DFT results

crystal; system; theory; remark; number of back bonds broken in the simulation cell
Ir(111), with a quarter layer of O in fcc hollows (2×2), after adsorbing 11.8 Cl per nm²; surface unit cell of 1.02 nm²; r2SCAN+rVV10; "a rebuilt layer, which a real surface needn't reach; r2SCAN+rVV10's magnetism here may be an artefact"; 25
initially bare (110)-oriented InP after a surface uptake of 6.1 × 10¹⁴ HBr/cm²; surface unit cell of 1.47 nm²; r2SCAN+rVV10; a rebuilt layer, which a real surface needn't reach; 3
initially bare rutile SnO2(110), after replacing 1.6 O per nm² by 2 Cl each; 1.29 nm² cell; r2SCAN+rVV10; sensitive to the slab's thickness; 0.0
initially bare Ru(0001), after adsorbing 1.3 S per nm²; 0.76 nm² cell; r2SCAN+rVV10; -; 0.0
initially bare monoclinic ZrO2(-111), after adsorbing 3.0 HCl per nm²; 1.33 nm² cell; r2SCAN+rVV10; -; 0.0
fluorinated monoclinic HfO2(001), with 7.6 bridging F per nm², after adsorbing 7.6 HF per nm²; 1.05 nm² cell; r2SCAN+rVV10; "a rebuilt layer, which a real surface needn't reach; the starting surface has a lower form"; 4
initially bare Pd(110), after adsorbing 18.7 Cl per nm²; 0.86 nm² cell; r2SCAN+rVV10; "a rebuilt layer, which a real surface needn't reach; its electronic state is in doubt; r2SCAN+rVV10's magnetism here may be an artefact"; 44
hydroxylated MgO(111) surface (13.1 bridging OH per nm²) after substitution of 1.1 OH per nm² with Cl; surface unit cell of 0.92 nm²; r2SCAN+rVV10; -; 0.0